monoclinic ZrO2, La_{Zr}, charge +2, spin 3/2, about C1 symmetry, nucleus: Zr with 7 O at 2.03 to 2.33 Å, 9.43 Å from the atom with the most spin by r²SCAN on HSE06 geometries (remark: a lower, rearranged state exists; the isotropic part is numerically unsure by about 3 MHz; the isotropic part lacks core polarization; in a test radical the isotropic part was over 25% off the all-electron value) → ⁹¹Zr isotropic hyperfine coupling constant -2.23 MHz
ordered Hf0.5Zr0.5O2 [Pc], Sc_{Hf}–La_{Hf} pair, polar orthorhombic phase, Hf and Zr in alternate (001) planes, charge -1, spin 1/2, about C1 symmetry, nucleus: Zr with 7 O at 2.02 to 2.29 Å, 2.09 Å from the atom with the most spin by DD-PBE0 on HSE06 geometries (remark: this charge is never the stable one; the isotropic part is numerically unsure by about 3 MHz; the isotropic part lacks core polarization) → ⁹¹Zr isotropic hyperfine coupling constant 14.0 MHz
zircon (ZrSiO4), Va_{O}–N_{O} pair, charge 0, spin 1/2, about Cs symmetry, nucleus: Zr with 7 O at 2.06 to 2.24 Å, 3.76 Å from the atom with the most spin by HSE06 (remark: this charge is never the stable one; the isotropic part is numerically unsure by about 3 MHz; the isotropic part lacks core polarization) → ⁹¹Zr isotropic hyperfine coupling constant -23.1 MHz
HfO2 [Pca21], C on O's site next to Zr on Hf's site, charge +1, spin 1/2, on the O site with 4 Hf at a mean 2.18 Å, about C1 symmetry, nucleus: Zr with 7 O at 1.97 to 2.80 Å and 1 C at 2.25 Å, part of the defect, 2.25 Å from the atom with the most spin by r²SCAN on HSE06 geometries (remark: the isotropic part is numerically unsure by about 3 MHz; the electron may be partly the host's own; the isotropic part lacks core polarization; in a test radical the isotropic part was over 25% off the all-electron value) → ⁹¹Zr isotropic hyperfine coupling constant 7.64 MHz
alpha-quartz SiO2 [P3_221], Zr_{Si}–S_{O} pair, charge +3, spin 1/2, about C1 symmetry, nucleus: Zr with 6 O at 1.88 to 2.63 Å, part of the defect, 3.82 Å from the atom with the most spin by r²SCAN on HSE06 geometries (remark: the isotropic part is numerically unsure by about 3 MHz; the isotropic part lacks core polarization; in a test radical the isotropic part was over 25% off the all-electron value) → ⁹¹Zr isotropic hyperfine coupling constant 0.53 MHz